4H-SiC, B-on-Si substitution, 4H polytype, charge 0, spin 1/2, on the hexagonal site of Si, about Cs symmetry, nucleus: C with 1 B at 1.65 Å and 3 Si at 1.91 to 1.92 Å, 3.12 Å from the atom with the most spin, mean of 2 alike by hybrid DFT (HSE06) → ¹³C Fermi contact term a 8.02 MHz, ¹³C anisotropic hyperfine parameter b (A∥ = a + 2b) 4.41 MHz, net unpaired spin inside the atomic Voronoi polyhedron 0.038 electrons, site-projected net spin of s character (PAW sphere) 0.002 electrons, Np↑ − Np↓ in the atom's PAW sphere 0.023 electrons
C (Fd-3m), Mg on C's site, charge +1, spin 3/2, about Td symmetry, nucleus: C with 4 C at 1.52 to 1.55 Å, 2.31 Å from the atom with the most spin, mean of 12 alike by DD-PBE0 on HSE06 geometries → ¹³C Fermi contact term a 8.83 MHz, ¹³C anisotropic hyperfine parameter b (A∥ = a + 2b) 1.93 MHz, net unpaired spin inside the atomic Voronoi polyhedron 0.041 electrons